Simulation summary

compound	space group	case	method	remark	result
intermetallic Ca6GaAl	I4/mmm	-	HISS	-	average DOS within approximately ±0.2 eV of the Fermi level 0.545 states/eV per atom
intermetallic MgScZnIn	F-43m	(110) slab, 7.2 Å thin film	r2SCAN+SOC	-	average DOS within approximately ±0.2 eV of the Fermi level 0.567 states/eV per atom
PdGa3	Cmcm	(100) surface, 8.5 Å film	r2SCAN+SOC	-	average DOS within approximately ±0.2 eV of the Fermi level 0.261 states/eV per atom
InBi (indium monobismuthide)	Pmmn	(010) slab, 11.3 Å thin film	HISS+SOC	doubtful	average DOS within approximately ±0.2 eV of the Fermi level 0.427 states/eV per atom
intermetallic Ti2NbSn	Cmcm	(001) slab, 9.4 Å thin film	vdW-DF3-opt2	-	average DOS within approximately ±0.2 eV of the Fermi level 1.156 states/eV per atom
Zr4CN3	P-3m1	(11-20) slab, 8.0 Å thin film	DFT-LDA	-	average DOS within approximately ±0.2 eV of the Fermi level 0.602 states/eV per atom
MoPt5Cu4	P4/mmm	-	hybrid DFT (HSE06)	-	average DOS within approximately ±0.2 eV of the Fermi level 0.450 states/eV per atom
intermetallic Zr3Fe2Rh	-	thin film exposing the (110) face, film thickness ~9 Å, {110}-oriented with respect to the parent cubic axes, Co in place of the outermost Fe	DFT (PBEsol)	-	average DOS within approximately ±0.2 eV of the Fermi level 0.586 states/eV per atom; near-EF spin polarization 11.18 %; highest spin moment of any atom 0.359 μB
intermetallic Ti4WCo3	P4/mmm	(110) slab, 6.4 Å thin film	r2SCAN+rVV10	-	average DOS within approximately ±0.2 eV of the Fermi level 0.950 states/eV per atom
intermetallic ScTiNi	P-62m	(10-10) slab, 14.5 Å thin film	hybrid DFT (HSE06)	-	average DOS within approximately ±0.2 eV of the Fermi level 0.615 states/eV per atom
intermetallic Ta5Pt	C2/m	(100) slab, 19.3 Å thin film	HISS	-	average DOS within approximately ±0.2 eV of the Fermi level 0.521 states/eV per atom
Ti3W4	R-3m	(0001) surface, 6.3 Å film	BEEF-vdW	-	average DOS within approximately ±0.2 eV of the Fermi level 1.439 states/eV per atom
intermetallic Ta5W4Pt	P4/mmm	-	DFT (r2SCAN)	-	average DOS within approximately ±0.2 eV of the Fermi level 0.651 states/eV per atom
intermetallic Mg3PtPd	Cmcm	(001) slab, 9.1 Å thin film	rev-vdW-DF2	-	average DOS within approximately ±0.2 eV of the Fermi level 0.379 states/eV per atom
intermetallic Hf2MoIn	P4/mmm	(110) slab, 9.7 Å thin film	DFT (r2SCAN)	-	average DOS within approximately ±0.2 eV of the Fermi level 0.976 states/eV per atom
iridium cobalt telluride (IrCo3Te8)	C2/m	two-dimensional (2D) nanosheet, number of layers: 1	rVV10	-	average DOS within approximately ±0.2 eV of the Fermi level 0.692 states/eV per atom
Ta5Rh	P4/mmm	(110) surface, 4.6 Å film	DFT (r2SCAN)	-	average DOS within approximately ±0.2 eV of the Fermi level 1.306 states/eV per atom
phi-AgIn2	I4/mcm	(100) surface, 13.6 Å film	vdW-DF-cx	-	average DOS within approximately ±0.2 eV of the Fermi level 0.445 states/eV per atom
V2MoO6	P42/mnm	(100) surface, 4.7 Å film	DFT (PBEsol)	-	average DOS within approximately ±0.2 eV of the Fermi level 0.400 states/eV per atom
yttrium rhodium silicide (Y2RhSi2)	-	thin film exposing the (100) face, film thickness ~13 Å, plane indexed on the ordered lattice, Sc replacing the outermost Y atoms	N12	-	average DOS within approximately ±0.2 eV of the Fermi level 0.687 states/eV per atom
Ba3In2Bi4	C2/m	(010) surface, 9.8 Å film	DFT (r2SCAN)	-	average DOS within approximately ±0.2 eV of the Fermi level 0.401 states/eV per atom
hafnium ruthenium silicide (Hf2RuSi2)	P4/mbm	-	r2SCAN+SOC	-	average DOS within approximately ±0.2 eV of the Fermi level 0.309 states/eV per atom
AuAg2S2	I4/mmm	(101) surface, 7.2 Å film	vdW-DF-C09	-	average DOS within approximately ±0.2 eV of the Fermi level 0.516 states/eV per atom
SmNi2B2C	I4/mmm	-	hybrid DFT (HSE06)	-	average DOS within approximately ±0.2 eV of the Fermi level 0.232 states/eV per atom; near-EF spin polarization 1.75 %; highest spin moment of any atom 5.030 μB
copper indium iron selenide (Cu2InFeSe4)	I-42m	-	DFT (r2SCAN)	-	average DOS within approximately ±0.2 eV of the Fermi level 0.288 states/eV per atom; near-EF spin polarization -6.84 %; highest spin moment of any atom 3.600 μB
radium gold oxide (Ra2AuO3)	-	thin film exposing the (001) face, film thickness ~13 Å, plane indexed on the ordered lattice, Ba replacing the outermost Ra atoms	DFT (PBEsol)	-	average DOS within approximately ±0.2 eV of the Fermi level 0.071 states/eV per atom
intermetallic Sc2ZrZn	-	thin film exposing the (110) face, film thickness ~9 Å, plane indexed on the ordered lattice, Y replacing the outermost Sc atoms	mTASK	-	average DOS within approximately ±0.2 eV of the Fermi level 0.859 states/eV per atom
intermetallic Ca2Pd2Ag	Immm	(100) slab, 4.5 Å thin film	HSE12s+SOC	doubtful	average DOS within approximately ±0.2 eV of the Fermi level 0.412 states/eV per atom
In3SbTe2	Immm	(100) surface, 8.6 Å film	DFT (PBEsol)	-	average DOS within approximately ±0.2 eV of the Fermi level 0.285 states/eV per atom
calcium palladium phosphide (CaPd4P2)	P42/mnm	(001) slab, 7.4 Å thin film	HISS	-	average DOS within approximately ±0.2 eV of the Fermi level 0.549 states/eV per atom
trigonal BaSi2	P-3m1	-	rMS-RPBEl	-	average DOS within approximately ±0.2 eV of the Fermi level 0.280 states/eV per atom; average electron speed at the Fermi level 5.641 10⁵ m/s
Sr3Co2O4Cl2	I4/mmm	(101) slab, 11.4 Å thin film	DFT (r2SCAN)	doubtful	average DOS within approximately ±0.2 eV of the Fermi level 0.157 states/eV per atom